Crystal; Symmetry; Method; Lowest optical phonon at the zone centre (negative if imaginary) [cm⁻¹]
RuNi4Al5 intermetallic; P4/m, no. 83; MACE-MPA-0 (machine-learned potential); 126.4
Y2PTe; P6_3/mmc, no. 194; PET-OMat-S (machine-learned potential); 72.42
platinum palladium telluride PtPd3Te8; P-3m1, no. 164; PET-OMat-S (machine-learned potential); 23.38
CuGe2P3; Imm2, no. 44; SevenNet-l3i5 (machine-learned potential); 89.13
Sc5As4S; I4/m, no. 87; PET-OMat-S (machine-learned potential); 108.1
HfZrSbAs; P-6m2, no. 187; DFT-PBEsol; 81.44
Sr2Bi2O2S3; C2/m, no. 12; DFT-PBEsol; 54.58
Mg2Ag2In intermetallic; P4/mbm, no. 127; PET-OMat-S (machine-learned potential); 43.16
CrRh2; P63/mmc; DFT-PBEsol; 63.87
Zr2Ti2VN5; I4mm; PET-OMat-S (machine-learned potential); 103.9
LaRhAsF; P4/nmm, no. 129; DFT-PBEsol; 86.93
zinc metatitanate; Cmc2_1, no. 36; MACE-MPA-0 (machine-learned potential); -69.67
barium zinc bismuth antimonide BaZnBiSb; I4/mmm, no. 139; PET-OMAD-S (machine-learned potential); 21.20
At2Br; C2, no. 5; DFT (LDA); 18.03
HgZn3S3Se; R3m, no. 160; PET-MAD-S 1.6+D3(BJ) (machine-learned potential); 26.03
rubidium magnesium rhodium chloride RbMgRhCl6; P312, no. 149; DFT-PBEsol; 55.94
strontium silver telluride SrAg2Te2; P-3m1, no. 164; DFT-PBEsol; 31.43
Sc2Mn3Ge; P63/mmc; MACE-MPA-0 (machine-learned potential); 58.87
ScZr2Zn3 intermetallic; P4/mmm, no. 123; PET-MAD-S 1.6 (machine-learned potential); 89.07
Ag2SiSe3; P2_1/c, no. 14; DFT-PBEsol; 29.66
NiV2O6; Amm2; DFT-PBEsol; -85.20
TiVMoPt intermetallic; F-43m, no. 216; DFT-PBEsol; 159.9
IrCo4Ag3 intermetallic; P3m1, no. 156; SevenNet-l3i5 (machine-learned potential); 26.17
Sr3Mg2Zn7 intermetallic; C2/m, no. 12; PET-OMAD-S (machine-learned potential); 52.42